DFT results

We ran DFT (r2SCAN) on monoclinic ScInAlGaN4 in Pm, No. 6 (remark: doubtful: it includes the strain energy of another functional's geometry) and found that its enthalpy of mixing ΔH_mix from the Pm end members ScInGa2N4 and ScInAl2N4 is -1.333 meV per atom.
We ran DFT (PBEsol) on a (100) film of Mg4ZnO5 (about 13 Å thick ({211} on the underlying cubic axes), with Sn for the outermost Mg) and found that its theoretical VBM–CBM gap is 0.88 eV.
When orthorhombic HfSnO4 in Pmma, No. 51 is calculated with DFT (PBEsol), the formation energy is -2.42 eV/atom.
When a sheet of HfPtS2Se2 in Pm (1 layer) is calculated with PBE+D3(BJ) (remark: doubtful), the ionization energy is 5.27 eV.